DFT (r2SCAN) run on monoclinic Pb₂Hf₂ZrO₈ in #12, pressurized to 5 GPa finished: longest distance from O to its first shell of neighbours = 2.358 Å, change in volume = -5.393 %
DFT (PBEsol) run on tetragonal PrAgAl₃ in #107 finished: density = 5.467 g/cm³, mean distance to the nearest neighbour = 2.653 Å, lattice constant a = 4.256 Å, lattice constant c = 11.06 Å, mean distance from the Pr site to its 16 nearest neighbours = 3.377 Å
hybrid DFT (HSE06) run on ZnMn2TiO6 in R3, +1.5% biaxial strain in the (0001) plane, other dimensions held finished: net moment = 0.2 μB per atom
DFT (r2SCAN) run on cubic PtFe₁₅ in #221 finished: density of states within about 0.4 eV of the Fermi level = 0.657 states/eV per atom, spin polarisation near the Fermi level = -59.19 %, largest spin moment on one atom = 2.814 μB
DFT (r2SCAN) run on rhombohedral Cu₆Ge in #166, pressurized to 2 GPa finished: volume = 12 Å³ per atom
DFT (PBEsol) run on tetragonal CoNi₂AuIn₂ in #115 (remark: not the ground state) finished: energy of formation = 0.1 eV per atom
DFT (PBEsol) run on RbTlZn2Bi2 in P-3m1 finished: elastic constant C33 = 22.15 GPa, elastic constant C44 = 11.96 GPa, Poisson's ratio (Hill average) = 0.285, longitudinal speed of sound in a polycrystal = 2.413 km/s, transverse speed of sound in a polycrystal = 1.324 km/s, elastic Debye temperature = 138.8 K
DFT (r2SCAN) run on rocksalt mercury telluride, pressurized to 4 GPa finished: lattice constant a = 5.969 Å, density = 10.25 g/cm³, mean distance to the nearest neighbour = 2.985 Å, shortest distance from Hg to its first shell of neighbours = 2.985 Å, longest distance from Hg to its first shell of neighbours = 2.985 Å, change in volume = -6.169 % [observed: HgTe (F-43m) at ambient pressure: density 8.079 g/cm³ (single crystal, 290 K)]